Simulation summary

DFT-PBEsol predicts that ZrPdIn2 (P4/mmm) has a V/N of 19.2 Å^3/atom.
DFT-PBEsol predicts that orthorhombic MgGeSbAs (I2_12_12_1) (remark: doubtful: the gap is so narrow that the bands may be inverted) has a hole effective mass m_h* harmonically averaged over directions of 0.073 mₑ.
r2SCAN+rVV10 gives a N-for-Se substitution (N_Se) (next to 1 Ag, 2 Sc and 1 Zr) in orthorhombic ScAgZrSe4 (Imma) (sublattice concentration 1/32) a substitution energy E_sub of 1.37 eV.
MACE-MPA-0 (machine-learned potential) predicts that the (110) surface of tetragonal Ti5MoRu4 (P4/mmm) (film thickness 8.6 Å) has a surface energy of 2.39 J/m^2.
M06-SX predicts that a Hg-for-Zn substitution (Hg_Zn) in hexagonal ZnTe (P6_422) (8.33% Hg doping) has a calculated largest E_g near the Fermi energy of 1.162 eV and a calculated gap between the highest occupied and lowest unoccupied levels of 1.162 eV. Measurements on undoped ZnTe (cubic, F-43m) find a band gap of 2.26 eV (300 K).
DFT-r2SCAN gives the (110) surface of monoclinic Nb4VC5 (C2/m) (film thickness 11.8 Å) a surface energy of 3.12 J/m^2.
r2SCAN+D3(BJ) gives Ta2NbMo2S10 (Cm) a lattice parameter a of 12.26 Å, a b lattice parameter of 3.270 Å, a c-axis length of 14.54 Å, a D_calc of 5.726 g/cm3, a nearest-neighbor distance averaged over all atoms of 2.426 Å and a ∠(a, c) of the conventional cell of 105.8 °.
BLYP predicts that the (010) surface of orthorhombic TiAl2 (Pmmn) (film thickness 9.4 Å) has a density of states N(E) averaged over approximately E_F ± 0.2 eV of 0.846 states/eV per atom.
DFT-r2SCAN gives Ge substituting for Al (site 1 of 2) in Ga3Al2BAs6 (P3m1) (1 in 6) (remark: doubtful) a net spin magnetisation per cell of 0.376 Bohr magnetons and a largest single-site spin moment (m_max) of 0.059 Bohr magnetons.
r2SCAN+rVV10 predicts that the (100) surface of tetragonal PtNi3 (I4/mmm) (film thickness 9.0 Å) has a density of states N(E) averaged over approximately E_F ± 0.2 eV of 1.141 states/eV per atom, an electron spin polarization in an energy window around E_F of -78.84 % and a largest single-site spin moment (m_max) of 0.955 Bohr magnetons.
r2SCAN+SOC predicts that the (101) surface of tetragonal Ta2Al (I4/mcm) (film thickness 17.8 Å) has a vacuum work function of 4.18 eV.
DFT (LDA) gives Zn4SSe2Te (I-4) a calculated largest E_g near the Fermi energy of 1.097 eV and a calculated gap between the highest occupied and lowest unoccupied levels of 1.097 eV.